Computed values

According to GGA-PBEsol, triclinic RbLiSnBrCl5 in No. 1 (remark: doubtful) has a harmonic mean of the directional hole effective masses of 3.717 m_0.